## InBF4 in Pnma, electrons
r2SCAN + spin-orbit coupling results
Seebeck coefficient at 600 K and a carrier concentration of 1e+18 cm⁻³: -619 μV K⁻¹
Seebeck coefficient at 600 K and a carrier concentration of 1e+19 cm⁻³: -421 μV K⁻¹
Seebeck coefficient at 600 K and a carrier concentration of 1e+20 cm⁻³: -230 μV K⁻¹
Seebeck coefficient at 600 K and a carrier concentration of 1e+21 cm⁻³: -86 μV K⁻¹

## La2Zn6Ge3 in P-62m, conduction electrons
HSE06 + spin-orbit coupling results
Seebeck coefficient at 600 K and a carrier concentration of 1e+18 cm⁻³: -44 μV K⁻¹
Seebeck coefficient at 600 K and a carrier concentration of 1e+19 cm⁻³: -44 μV K⁻¹
Seebeck coefficient at 600 K and a carrier concentration of 1e+20 cm⁻³: -48 μV K⁻¹
Seebeck coefficient at 600 K and a carrier concentration of 1e+21 cm⁻³: -36 μV K⁻¹